cubic Mg1 Po1 in F-43m by r²SCAN+rVV10 => ΔHf -0.73 eV atom⁻¹
monoclinic Cs1 In4 Sb5 in Pm by r²SCAN+rVV10 => ΔHf -0.27 eV atom⁻¹
tetragonal Hg2 Os2 Zr3 in P4/mmm by r2SCAN meta-GGA => ΔHf -0.40 eV atom⁻¹
Rb3AuSe2 in R-3c by r²SCAN+rVV10 => ΔHf -1.08 eV atom⁻¹
LuSi in Pnma by r2SCAN meta-GGA => ΔHf -0.85 eV atom⁻¹
YCuZn2O4 in P-3m1 by r2SCAN meta-GGA => ΔHf -2.08 eV atom⁻¹
tetragonal As1 Ba1 Cu4 S2 in P4/mmm by r2SCAN meta-GGA => ΔHf -0.67 eV atom⁻¹
Nb2O in P-31m by r2SCAN meta-GGA => ΔHf -1.30 eV atom⁻¹
monoclinic Cu1 In14 S16 Sb1 Se16 Sr8 in Pm by HSEsol => ΔHf -1.12 eV atom⁻¹
trigonal Al4 As2 Ni5 in P-3m1 by r2SCAN meta-GGA => ΔHf -0.49 eV atom⁻¹
monoclinic Cs1 F2 Nb1 O5 W1 in P2_1 by r²SCAN+rVV10 => ΔHf -2.83 eV atom⁻¹
monoclinic As4 Ca1 Ge1 Na1 Sn3 in Pm by r²SCAN+rVV10 => ΔHf -0.45 eV atom⁻¹
AgBeAuO4 in Cmme by r²SCAN+rVV10 => ΔHf -0.94 eV atom⁻¹
orthorhombic C1 Ga3 Ta2 Zr3 in Cmcm by r2SCAN meta-GGA => ΔHf -0.57 eV atom⁻¹
triclinic Ca1 Co1 O8 P2 Sr1 in P-1 by r²SCAN+U => ΔHf -2.83 eV atom⁻¹
BaSe3S4 in P-1 by r²SCAN+rVV10 => ΔHf -0.60 eV atom⁻¹
TiZn16Sn8Si7P32 in P-4 by r²SCANh => ΔHf -0.35 eV atom⁻¹
hexagonal Cu1 Pt1 in P-6m2 by DFT (PBEsol) => ΔHf -0.13 eV atom⁻¹
triclinic Ag1 Hg3 In1 S4 Te1 in P1 by r²SCAN+rVV10 => ΔHf -0.30 eV atom⁻¹
monoclinic Nb2 Pd1 Se6 in C2/m by r²SCAN+rVV10 => ΔHf -0.81 eV atom⁻¹
tetragonal Cu1 S2 Sc1 Se2 Ti1 in P4_122 by r2SCAN meta-GGA => ΔHf -1.42 eV atom⁻¹
bcc W by r2SCAN meta-GGA => ΔHf 0.00 eV atom⁻¹
orthorhombic F1 Ni2 O11 Re3 Ru1 in Amm2 by PBE0 => ΔHf -1.50 eV atom⁻¹
monoclinic Cd4 Hg1 Se4 Te2 Zn1 in Cm by r²SCAN+rVV10 => ΔHf -0.58 eV atom⁻¹
monoclinic B3 Co2 Ni1 Ta1 W2 in P2_1/c by r2SCAN meta-GGA => ΔHf -0.47 eV atom⁻¹
tetragonal Ba2 Nd1 O12 Ru2 Sr1 Ta2 in P4_2/nnm by r2SCAN meta-GGA => ΔHf -2.77 eV atom⁻¹
KLiO in P4/nmm by r²SCAN+rVV10 => ΔHf -1.60 eV atom⁻¹
monoclinic La31 O32 S16 Se8 Sn1 in Cm by r2SCAN meta-GGA => ΔHf -3.07 eV atom⁻¹
Ca2ZnTiO5 in Ima2 by r2SCAN meta-GGA => ΔHf -2.96 eV atom⁻¹
Rb3Li2GaMo4O16 in I-42d by r²SCAN+U => ΔHf -2.16 eV atom⁻¹
rhombohedral Ag2 Br8 Cd3 in R-3m by r²SCAN+rVV10 => ΔHf -0.82 eV atom⁻¹
trigonal Al6 Be8 Ge1 Mg3 N16 Si1 in P3m1 by r2SCAN meta-GGA => ΔHf -1.24 eV atom⁻¹